Simulation summary

Compound; Case; Functional; Remark; Result
the reaction Al(C2H5)* → Al* + C2H5* on Al-terminated Al3Ta(110); -; optB88-vdW//rev-vdW-DF2; this method puts whole depositions too far uphill; reaction energy at infinite separation of the adsorbed species -0.12 eV
Langmuir–Hinshelwood step NH₃* + Cl* → NH₂* + HCl* on the Al-terminated (110) face of γ-TiAl; -; harmonic transition-state theory on r2SCAN+rVV10//rev-vdW-DF2; "the same calculation in rev-vdW-DF2 missed its lab check on barriers; the slab's lower magnetic state isn't used"; log10(k_rev/s⁻¹) at 300 °C, per site at unit coverages 7.7
organosilicate glass (SiCOH) with 25% of its bridges as Si-CH₂-Si (Si₃₂C₁₆O₄₈H₃₂ model); one Cl2 molecule; transition-state theory on rev-vdW-DF2 on r2SCAN+rVV10 geometries; "not checked against measurements; the glass is a bond-switching model; may hold only below about 10^4 Pa; for the intact gas, which may also react with the glass; may be too low, as a cell with no path isn't counted; uncertain by an order of magnitude or more; a real film may be far more permeable; in some cells one of the path's saddles is unconfirmed, so the barrier may be too low"; median log10 gas permeability over 2 cells (mol·m⁻¹·s⁻¹·Pa⁻¹, dilute limit, 25 °C) -55.7
H/Si₀.₅Ge₀.₅(100)-(2×1) with two H per dimer, one on each atom; "O atom (in C5H13AlO; bonded to C and Al, and to Si of the surface) of reacted AlMe2(OiPr) (inserted into a surface Ge-Si bond), coverage 0.82 per nm²"; r2SCAN ΔSCF on r2SCAN+rVV10 geometries; "its lab check passed, but had no case like this; one random arrangement of the alloy; other products may be lower"; O 1s core-electron binding energy (CEBE) from the adsorbate-free substrate's vacuum level on a scale anchored to one measured line 537.69 eV
Pca2_1 HfO₂:Sn with 6.25% Sn on the cation sublattice and 3.12% uncompensated O vacancies on the O sublattice; stress-free, one quasi-random Hf30Sn2O62 cell; r2SCAN+rVV10; not checked against measurements; "direction-averaged clamped-strain static permittivity 22.0; ε∞ (mean) 4.92; static relative permittivity εr along the long axis a at constant strain 19.9; ε22(0), electronic plus ionic, at fixed strain 23.3; static dielectric constant along the polar c axis at fixed strain 22.8"
amorphous multicomponent oxide with In, Ga and Zn cations in a mole ratio of 1:4:1; "Ga atom (bonded to 4 O; 3.90 Å from the defect) at interstitial H (charge -1; as a hydroxyl; nearest metals Ga at 2.4 Å, Ga at 2.5 Å, In at 2.6 Å, Ga at 2.7 Å and In at 2.9 Å)"; r²SCAN; "such values missed their lab check; a learned potential made the glass; metals trap two of the electrons, and in HSE06 such forms are almost never as stable as charge +1; includes a lasting rearrangement of the glass"; "C_Q(⁷¹Ga) 21.7 MHz; asymmetry parameter of the nuclear quadrupole interaction 0.48"
gas-phase reaction Zr(iPr)(OMe)3 → ZrH(OMe)3 + propene; -; PBE0-D3(BJ); not checked against measurements; "ΔH_rxn at 298 K 112.4 kJ/mol; entropy of reaction at 298 K and 1 bar 158 J/(mol K)"
gas-phase reaction MoOCl4 + C6H5OH → Mo(OC6H5)(OH)Cl4; "second reactant: a molecular model of a phenolic hydroxyl; surface modeled: an oxidised carbon mask, or a resist"; ωB97X-D3(BJ); -; "H–O distance in the product (broken bond) 3.40 Å; Mayer bond index for the cleaved H-O bond in the product 0.00; new Mo–O bond length in the product 1.81 Å; MBO(Mo–O) for the new bond in the product 1.07; new H–O bond length in the product 0.97 Å; MBO(H–O) for the new bond in the product 0.92"
Br + Tl system (two neutral atoms in free space); lowest electronic state found, relative to the separate atoms; scalar-relativistic PBE0; "not checked against measurements; lacks spin-orbit coupling, which matters here"; "E_int at R = 1.8 Å 5.369 eV; E_int at R = 2 Å -0.173 eV; E_int at R = 2.2 Å -2.697 eV"
amorphous SiO₂ with 4.1 OH/nm²; inhibitor layer of (diethylamino)trimethylsilane (bound by SiMe3(NEt2) + H* → SiC3H9* + C4H11N), 1.45 nm² cell; rev-vdW-DF2//r2SCAN+rVV10; "r2SCAN+rVV10 missed its lab check on layers' densities and losses; one patch of a glass that a learned potential made; the slab has a lower form"; saturation coverage, until sites run out or further molecules gain over 0.5 eV less than the first 2.8 molecules per nm²
amorphous InGaZnO4; "O atom (bonded to 1 Ga and 2 Zn; 2.55 Å from the defect) at interstitial H (charge -1; as H on metal; nearest metals In at 1.9 Å, Ga at 2.0 Å, Zn at 2.6 Å, Ga at 3.1 Å and Zn at 3.4 Å)"; r²SCAN; "not checked against measurements; a learned potential made the glass; usually not the lowest form at this charge; without the cell's charged background, about 0.2 eV higher per unit of positive charge; with the core hole its sign may differ"; "initial-state O 1s core-level binding energy shift relative to the O average in the defect-free film -0.64 eV; initial-state contribution to the O 1s binding energy shift, referenced to the same atom with no defect present 0.10 eV"
gaseous MoO2(NMe2)2⁺; doublet, cation of: bis(dimethylamido)dioxomolybdenum; ωB97X-D3(BJ); -; "minimum Hirshfeld spin population on a single dimethylamido ligand 0.28; max. Hirshfeld spin on one NMe2 ligand 0.86"